Computed values

- AuCu3 (P-6m2), Pt substituting for Au, 11.1% Pt: GGA-PBEsol (remark: doubtful) density of states within about 0.4 eV of the Fermi energy 0.305 states/eV per atom
- Cd2Ag2AsPO8 (Amm2): r²SCAN (remark: doubtful: it includes the strain energy of another functional's geometry) E_form -1.47 eV atom⁻¹
- BiSbI₂Br₄, 2D form: DFT-LDA electron affinity (EA) 4.21 eV
- LaRhGe₃ (I4mm), (1 0 0) surface plane, 6.6 Å thick layer: r2SCAN+rVV10 (remark: doubtful: it includes the strain energy of another functional's geometry) surface energy σ 1.22 J m-2
- In3Ga2P3As2 (R3m), (11-20) surface, 8.2 Å film: r²SCAN electron affinity (EA) 3.90 eV
- TiAu₂ (I4/mmm): AM05 computed band gap 0.00 eV
- HfZr2TiO8 (P2), As substituting for O (site 4 of 4), 4.17% As: GGA-PBEsol lattice parameter a 5.654 Å, lattice constant b 5.587 Å, unit-cell edge length c 5.869 Å, average bond length at the dopant site (3 nearest neighbors) 2.554 Å, per-atom volume change ΔV/V0 1.616 %
- NbSiAs (P4/nmm), (100) surface, 6.9 Å film: GGA-PBEsol surface energy σ 2.12 J m-2
- MgCdZnTe3 (P63mc), (10-10) surface, 11.6 Å film: GGA-PBEsol VBM depth below vacuum 5.33 eV
- ZnSe, (101̄0) thin film, ca. 14 Å thick, outermost selenium exchanged for tellurium: HSE06@PBE VBM depth below vacuum 5.35 eV
- HfGe₂Si₃N₈ (Cm): GGA-PBE (remark: doubtful: it includes the strain energy of another functional's geometry) E_form -0.49 eV atom⁻¹
- ScCu₂InO₄ (P3̄m1), neutral oxygen monovacancy (VO) (site 2 of 2), 32-atom host supercell, chemical potentials taken from the elemental phases: SevenNet-l3i5 (machine-learned potential) formation enthalpy 3.96 eV